crystal  case  method  remark  result
amorphous Si₂N₂O (1.7 NH₂/nm², 3.4 OH/nm², 3.4 NH/nm²)  reaction O-H* + HfCl4 → O-HfCl3* + HCl, 1.18 nm² cell, gas at 10 Pa  transition-state theory on optB88-vdW//r2SCAN+rVV10  r2SCAN+rVV10 missed its lab check on sticking probabilities; its edge-sharing tetrahedra may be unusually reactive; one patch of a glass that a learned potential made; the saddle may be that of another motion; the slab has a lower form  log10 of the reactive sticking coefficient at 250 °C 0.0
clean TiN(100) surface  reaction [C3H7O]* + Ru(EtCp)2 → EtCp* + [C3H7O]Ru(EtCp) (Ru(EtCp)2 = bis(ethylcyclopentadienyl)ruthenium) at a full inhibitor layer of isopropanol (bound by iPrOH → C3H7O* + ½ H2; 5.0 per nm²), 1.78 nm² cell, gas at 10 Pa  transition-state theory on rev-vdW-DF2//r2SCAN+rVV10  not checked against measurements; from a constrained structure, not a true saddle; with estimated vibrations  log10 of the reactive sticking coefficient at 250 °C -86.7
Pt(111) (clean surface)  reaction Mo(PhEt)2 → Mo(PhEt)* + PhEt* (Mo(PhEt)2 = bis(ethylbenzene)molybdenum), 1.07 nm² cell, gas at 10 Pa  transition-state theory on r2SCAN+rVV10  this method missed its lab check on sticking probabilities; a structure isn't fully relaxed; from a constrained structure, not a true saddle; its electronic state is in doubt; with estimated vibrations  log10 of the reactive sticking coefficient at 250 °C 0.0
W(110) (clean surface)  reaction MoO2Cl2 → MoO2Cl* + Cl* at a full inhibitor layer of bis(dimethylamino)dimethylsilane (bound by SiMe2(NMe2)2 → SiC4H12N* + C2H6N*; 1.3 per nm²), less one molecule per cell,, 1.48 nm² cell, gas at 10 Pa  transition-state theory on optB88-vdW//r2SCAN+rVV10  not checked against measurements; an upper limit; with estimated vibrations  log10 of the reactive sticking coefficient at 400 °C 0.0